β-Si3N4 (space group P63/m), interstitial Si, charge -2, Cs symmetry by HSE06 at r2SCAN's lattice -> d$_{min}$(Si–N) at the defect 2.207 angstrom